Computed values

At the r2SCANh level, HgCa2O2I2 (#12) shows an E_onset (α = 10 μm⁻¹) of 4.356 eV, a R(589 nm) of 13.56 %, a 589 nm refractive index of 2.166, an extinction coefficient k at 589 nm of 0.000, a 193 nm refractive index of 2.840 and an extinction coefficient k at 193 nm of 1.241.